## CoCl2 surface with (10-14) orientation, reaction Co* + CO(g) → Co(CO)* at a top Co atom (originally bonded to 5 Cl), A = 1.49 nm² per surface cell
rev-vdW-DF2//r²SCAN+rVV10 results
remark: not checked against measurements; another spin state is close in energy
ligand uptake energy (negative = exothermic): -0.68 eV

## fluorinated α-Al2O3(0001), with 10.2 F per nm², reaction Al(acac)* + F* + Sn(acac)2(g) → Al(acac)2* + SnF(acac)(g) at a top Al atom (originally bonded to 3 F and 3 O), in a rebuilt form of the surface, 1.37 nm² cell
rev-vdW-DF2//r²SCAN+rVV10 results
remark: not checked against measurements; crowded by its periodic images; the starting site has a lower form; the surface has many rebuilt forms, and lower ones may exist
ligand uptake energy (negative = exothermic): -0.70 eV

## surface-fluorinated rutile-type SnO2(110) with an areal F density of 9.3 nm⁻², reaction Sn* + F* + Si(CH3)3(OCH3)(g) → Sn(OCH3)* + SiF(CH3)3(g) at a top Sn atom (originally bonded to 5 O and 1 F), A = 1.29 nm² per surface cell
HSE06-D3(BJ)//r²SCAN+rVV10 results
remark: not checked against measurements; a state may be metastable; sensitive to the slab's thickness
ligand uptake energy (negative = exothermic): -0.34 eV

## bare MnO(100), reaction Mn* + Hacac(g) → Mn(acac)* + H* (on O) at a top Mn atom (originally bonded to 5 O), 1.35 nm² cell
r²SCAN+rVV10 results
remark: not checked against measurements
ligand uptake energy (negative = exothermic): -1.52 eV

## am-HfO2 with 6.7 F per nm² of surface, reaction Hf(NH3)* + NH3(g) → Hf(NH3)2* at a top Hf atom (originally bonded to 5 F and 1 O), A = 1.19 nm² per surface cell
HSE06-D3(BJ)//r²SCAN+rVV10 results
remark: not checked against measurements; a state may be metastable; one patch of a glass that a learned potential made; the surface is metastable, as it has a lower form
ligand uptake energy (negative = exothermic): -0.77 eV

## ZnF2 surface with (110) orientation, reaction Zn(acac)* + F* + Sn(acac)2(g) → Zn(acac)2* + SnF(acac)(g) at a top Zn atom (originally bonded to 5 F), A = 1.65 nm² per surface cell
HSE06-D3(BJ)//r²SCAN+rVV10 results
remark: not checked against measurements; a state may be metastable; crowded by its periodic images
ligand uptake energy (negative = exothermic): 0.35 eV

## MgF2 surface with (110) orientation, reaction MgCl* + F* + SiCl4(g) → MgCl2* + SiFCl3(g) at a top Mg atom (originally bonded to 5 F), A = 1.58 nm² per surface cell
r²SCAN+rVV10 results
remark: not checked against measurements; a state may be metastable
ligand uptake energy (negative = exothermic): -0.28 eV

## amorphous HfF4 model, reaction Hf(OCH3)* + F* + CH3OH(g) → Hf(OCH3)2* + HF(g) at a top Hf atom (originally bonded to 6 F), A = 1.39 nm² per surface cell
RPBE//r²SCAN+rVV10 results
remark: not checked against measurements; one site of one small amorphous model
ligand uptake energy (negative = exothermic): 0.41 eV

## YF3 surface with (010) orientation, reaction YH2* + F* + SiH4(g) → YH3* + SiH3F(g) at a top Y atom (originally bonded to 8 F), A = 1.66 nm² per surface cell
ωB97M-V//r²SCAN+rVV10 results
remark: not checked against measurements
ligand uptake energy (negative = exothermic): 1.26 eV

## (0001) surface of ruthenium with one adatom, reaction Ru(CO)4* + CO(g) → Ru(CO)5* at the added Ru atom (originally bonded to 3 Ru), A = 1.57 nm² per surface cell
r²SCAN+rVV10 results
remark: not checked against measurements; a state may be metastable; its electronic state is in doubt
ligand uptake energy (negative = exothermic): -1.03 eV

## LaF3(0001), reaction LaI2* + F* + SiI4(g) → LaI3* + SiFI3(g) at a top La atom (originally bonded to 9 F), 1.33 nm² cell
HSE06-D3(BJ)//r²SCAN+rVV10 results
remark: not checked against measurements
ligand uptake energy (negative = exothermic): -0.75 eV

## fluorinated bixbyite In2O3(111), with 3.4 F per nm², reaction In* + F* + SiI4(g) → InI* + SiFI3(g) at a top In atom (originally bonded to 3 O and 3 F), 1.78 nm² cell
RPBE//r²SCAN+rVV10 results
remark: not checked against measurements
ligand uptake energy (negative = exothermic): -0.80 eV

## bare monoclinic ZrO2(-111), reaction Zr(OCH3)* + CH3OH(g) → Zr(OCH3)2* + H* (on O) at a top Zr atom (originally bonded to 6 O), 1.33 nm² cell
ωB97M-V//r²SCAN+rVV10 results
remark: not checked against measurements
ligand uptake energy (negative = exothermic): -1.59 eV

## β-ZrF4(100) bearing one additional ZrF4 unit, reaction Zr(C2H5)* + F* + C2H6(g) → Zr(C2H5)2* + HF(g) at the added Zr atom (originally bonded to 6 F), A = 1.54 nm² per surface cell
ωB97M-V//r²SCAN+rVV10 results
remark: not checked against measurements
ligand uptake energy (negative = exothermic): 2.27 eV

## α-AlF3(01-12) at its fivefold site, reaction Al* + F* + SiCl4(g) → AlCl* + SiFCl3(g) at a top Al atom (originally bonded to 5 F), 1.92 nm² cell
r²SCAN+rVV10 results
remark: not checked against measurements; a state may be metastable
ligand uptake energy (negative = exothermic): 0.45 eV

## sixfold-coordinated site on GaF3(01-12), reaction Ga(CH3)2* + F* + Al(CH3)3(g) → Ga(CH3)3* + AlF(CH3)2(g) at a top Ga atom (originally bonded to 6 F), A = 2.01 nm² per surface cell
r²SCAN+rVV10 results
remark: not checked against measurements; a state may be metastable
ligand uptake energy (negative = exothermic): -0.41 eV

## fluorinated wurtzite ZnO(10-10), with 11.9 F per nm², reaction Zn* + F* + CH4(g) → Zn(CH3)* + HF(g) at a top Zn atom (originally bonded to 4 F and 1 O), 1.34 nm² cell
ωB97M-V//r²SCAN+rVV10 results
remark: not checked against measurements; the surface is metastable, as it has a lower form
ligand uptake energy (negative = exothermic): 1.46 eV

## β-PbF2(111), reaction Pb* + F* + Si(CH3)3(OCH3)(g) → Pb(OCH3)* + SiF(CH3)3(g) at a top Pb atom (originally bonded to 7 F), 1.35 nm² cell
ωB97M-V//r²SCAN+rVV10 results
remark: not checked against measurements
ligand uptake energy (negative = exothermic): 0.05 eV

## MgCl2 surface with (10-14) orientation, reaction Mg* + DME(g) → Mg(DME)* (DME = 1,2-dimethoxyethane) at a top Mg atom (originally bonded to 5 Cl), A = 1.56 nm² per surface cell
HSE06-D3(BJ)//r²SCAN+rVV10 results
remark: not checked against measurements
ligand uptake energy (negative = exothermic): -1.28 eV

## InF3 surface with (01-12) orientation, reaction In(OCH3)* + F* + Si(CH3)3(OCH3)(g) → In(OCH3)2* + SiF(CH3)3(g) at a top In atom (originally bonded to 6 F), A = 1.17 nm² per surface cell
RPBE//r²SCAN+rVV10 results
remark: not checked against measurements
ligand uptake energy (negative = exothermic): -0.10 eV

## pristine MgO(100) surface, reaction Mg* + Hhfac(g) → Mg(hfac)* + H* (on O) at a top Mg atom (originally bonded to 5 O), A = 1.41 nm² per surface cell
ωB97M-V//r²SCAN+rVV10 results
remark: not checked against measurements
ligand uptake energy (negative = exothermic): -2.17 eV

## fluorinated monoclinic ZrO2(-111), with 18.0 F per nm², reaction Zr* + THF(g) → Zr(THF)* at a top Zr atom (originally bonded to already come out onto the surface, 6.4 Å from its site, and has 6 F), in a rebuilt form of the surface, 1.33 nm² cell
HSE06-D3(BJ)//r²SCAN+rVV10 results
remark: not checked against measurements; includes a rearrangement of the surface; the surface has many rebuilt forms, and lower ones may exist; the surface is metastable, as it has a lower form
ligand uptake energy (negative = exothermic): -1.58 eV

## sixfold-coordinated site on ScF3(100), reaction ScCl* + F* + HCl(g) → ScCl2* + HF(g) at a top Sc atom (originally bonded to 6 F), A = 1.62 nm² per surface cell
ωB97M-V//r²SCAN+rVV10 results
remark: not checked against measurements
ligand uptake energy (negative = exothermic): 0.03 eV

## (100) facet of δ-ZnCl2, reaction Zn* + Cl* + HCOOH(g) → Zn(HCOO)* + HCl(g) at a top Zn atom (originally bonded to 4 Cl), A = 1.82 nm² per surface cell
HSE06-D3(BJ)//r²SCAN+rVV10 results
remark: not checked against measurements
ligand uptake energy (negative = exothermic): 0.27 eV